{"compound": "wurtzite ZnO", "space_group": "P63mc", "system": "Tc on Zn's site, charge +1, spin 2, about Cs symmetry, nucleus: Zn with 4 O at 1.95 to 1.96 Å, 3.41 Å from the atom with the most spin, mean of 2 alike", "method": "HSE06", "⁶⁷Zn quadrupolar coupling constant C_Q [MHz]": 6.39, "asymmetry parameter of the electric-field-gradient (EFG) tensor": 0.47, "N↑ − N↓ in the atom's Voronoi cell [electrons]": 0.010, "s-orbital spin population in the atom's PAW sphere [electrons]": 0.003, "p-projected spin magnetization within the atom's PAW sphere [electrons]": 0.003, "d-orbital spin population in the atom's PAW sphere [electrons]": 0.004}